bimolecular gas-phase abstraction step H + RuCl2(CO)3 → RuCl(CO)3 + HCl; ωB97X-D3(BJ); reacting Ru-Cl bond length in reactant 1 2.31 angstrom; BO_Mayer(Ru–Cl) of the reacting bond in reactant 1 0.95; Hirshfeld atomic charge on ruthenium in reactant 1 0.39 e
gas-phase formation of RuOClF3 and AlCl2F from RuOF4 and AlCl3 via ligand exchange; ωB97X-D3(BJ); r_Ru–Cl (new bond in product 1) 2.20 angstrom; Mayer bond order of the first product's new ruthenium–chlorine bond 1.06; charge on Ru in the first product from Hirshfeld population analysis 0.91 e; length of the newly formed Al–F bond in the second product 1.64 angstrom; MBO of the newly formed Al–F bond in product 2 1.15; q(Al) (Hirshfeld, second product) 0.64 e
gaseous RuCl(CO)3⁻, singlet, anion of: tricarbonylchlororuthenium; ωB97X-D3(BJ); interatomic distance d(Ru-Cl) 2.401 angstrom; shortest distance from the central ruthenium atom to a ligand carbon atom 1.824 angstrom; longest center-to-ligand Ru–C distance 1.898 angstrom; smallest C–Ru–C bond angle 89 deg; max. bond angle C-Ru-C 142 deg; min ∠C-Ru-Cl 94 deg
gaseous RuCl⁻, quintet, anion of: ruthenium monochloride; ωB97X-D3(BJ); interatomic distance d(Ru-Cl) 2.390 angstrom